crystal & space group & case & functional & result \\
\hline
C3FeLa3 & Cmcm & - & PBEsol+DMFT & largest lasting moment of a d shell in the paramagnet 0.469 μB; largest instantaneous moment of a d shell 1.755 μB; mass enhancement of the quasiparticles 1.342 \\
V2Ru & P-3m1 & (11-20) surface, 10.3 Å film & PBEsol+DMFT & largest lasting moment of a d shell in the paramagnet 0.443 μB; largest instantaneous moment of a d shell 2.011 μB; mass enhancement of the quasiparticles 1.338 \\
Ni7Zn & Fm-3m & - & PBEsol+DMFT & largest lasting moment of a d shell in the paramagnet 0.263 μB; largest instantaneous moment of a d shell 1.019 μB \\
Ni2Pt(010) & Cmcm & 11.0 Å thin film & PBEsol+DMFT & largest lasting moment of a d shell in the paramagnet 0.601 μB; largest instantaneous moment of a d shell 1.070 μB; mass enhancement of the quasiparticles 2.193 \\